{"compound": "Sb2Si3S9", "space_group": "P63/m", "system": "+2% biaxial strain in the (0001) plane", "method": "r2SCAN+D3(BJ)", "orientationally averaged effective hole mass (harmonic average) [m₀]": 2.023, "E_strained − E_unstrained [meV atom⁻¹]": 3.154, "direction-averaged in-plane stress σ_ip (positive for tension) [GPa]": 0.999}
{"compound": "C5H4N2O3S2", "space_group": "P-1", "method": "r2SCAN+D3(BJ)", "remark": "doubtful", "orientationally averaged effective hole mass (harmonic average) [m₀]": 1.846}
{"compound": "YMgAsO", "space_group": "P4/nmm", "method": "PBEsol", "orientationally averaged effective hole mass (harmonic average) [m₀]": 0.455, "isotropic shear modulus μ (Hill approximation) [GPa]": 36.56, "VRH-averaged elastic modulus E [GPa]": 94.25, "c11 [GPa]": 160.4, "c12 [GPa]": 40.25}
{"compound": "PbGe3O8", "space_group": "C2/m", "method": "WC", "orientationally averaged effective hole mass (harmonic average) [m₀]": 1.458}
{"compound": "LaSbO4", "space_group": "I41/a", "method": "r²SCAN", "remark": "doubtful", "orientationally averaged effective hole mass (harmonic average) [m₀]": 4.013}
{"compound": "MgK2SiTeSe3", "space_group": "Cm", "method": "PBEsol+SOC", "remark": "doubtful", "orientationally averaged effective hole mass (harmonic average) [m₀]": 0.610}
{"compound": "In4Ga2AlP7", "space_group": "R3m", "method": "WC", "orientationally averaged effective hole mass (harmonic average) [m₀]": 0.178}
{"compound": "C7H5Br2NO2", "space_group": "P-1", "system": "external pressure of 2 GPa", "method": "rVV10", "remark": "doubtful", "orientationally averaged effective hole mass (harmonic average) [m₀]": 2.543}
{"compound": "AgHf2N3", "space_group": "P-3m1", "system": "on the lattice of NaHf2N3", "method": "r²SCAN", "orientationally averaged effective hole mass (harmonic average) [m₀]": 1.022, "c11 [GPa]": 411.4, "c12 [GPa]": 164.4, "c13 [GPa]": 106.5, "c33 [GPa]": 234.4}
{"compound": "alpha-TeO2", "space_group": "P41212", "system": "under biaxial strain of +1% in the (001) plane", "method": "PBEsol", "orientationally averaged effective hole mass (harmonic average) [m₀]": 1.921, "median optical transition energy [eV]": 5.492, "E_strained − E_unstrained [meV atom⁻¹]": 0.547, "direction-averaged in-plane stress σ_ip (positive for tension) [GPa]": 0.896}
{"compound": "vacancy-ordered double perovskite Cs2PtCl6", "space_group": "Fm-3m", "system": "uniaxially strained by +1.6% along [110]", "method": "GLLB-SC", "remark": "doubtful", "orientationally averaged effective hole mass (harmonic average) [m₀]": 4.413}
{"compound": "CuAlF4", "space_group": "P-43m", "system": "at 4 GPa", "method": "PBEsol", "remark": "doubtful", "orientationally averaged effective hole mass (harmonic average) [m₀]": 7.992}
{"compound": "Hg4P6N12O", "space_group": "I-43m", "method": "SCAN", "orientationally averaged effective hole mass (harmonic average) [m₀]": 2.400}
{"compound": "Br", "space_group": "Cmce", "method": "r2SCAN+D3(BJ)", "orientationally averaged effective hole mass (harmonic average) [m₀]": 2.192}
{"compound": "Bi3SbO2S4", "space_group": "Cm", "system": "external pressure of 1.5 GPa", "method": "r²SCAN", "orientationally averaged effective hole mass (harmonic average) [m₀]": 2.155}
{"compound": "K2TiPoO6", "space_group": "Fm-3m", "method": "SCAN", "remark": "doubtful: the gap is so narrow that the bands may be inverted", "orientationally averaged effective hole mass (harmonic average) [m₀]": 1.297}